Calculated properties

compound  case  method  remark  result
the gas-phase dissociative ionization e⁻ + BCl(NEt2) → B(NEt2)⁺ + Cl + 2 e⁻  -  CCSD(T)//ωB97X-D3(BJ)  not checked against measurements  0 K thermochemical threshold energy 11.71 eV
gas-phase reaction Ni(MeCp)2 + NH3 → Ni(MeCp)(NH2) + MeCpH  -  CCSD(T)//PBE0-D3(BJ)  not checked against measurements; a large T1 diagnostic  298 K reaction enthalpy 143.2 kJ/mol
solution-phase oxidation by HO2⁻ of the Ge–Si linkage in Ge(SiH3)(OH)2–SiH3 (a cluster mimicking SiGe, with water as solvent)  1 mol L⁻¹ etchant, stepwise oxidation mechanism, no extra explicit waters  r2SCAN-D4/SMD//B3LYP-D4  this method missed its lab check; the change with temperature is unreliable; with so few waters the separated reactants lie too high, so the etchant seems too reactive; ωB97M-V's barriers for Ge and SiGe are far above those from measured etch rates  log10 k (Eyring, per bond, k in s⁻¹, 80 °C, 1 M etchant) 10.1
O/TiN(111) (1 ML in bulk-continuation N sites, 1/3 of the O present as OH)  O atom (bonded to 2 O, and to Ti of the surface) of intact adsorbed O3, at a coverage of 1.08/nm²  r2SCAN+rVV10  an idealized termination; at best metastable, as a reacted form is lower; a bond of the surface opens  min. O-O bond distance 1.44 Å; length of the longest oxygen–oxygen bond 1.47 Å; d(O–Ti_surf) 1.99 Å; z coordinate relative to the highest non-hydrogen atom of the slab without adsorbate 2.7 Å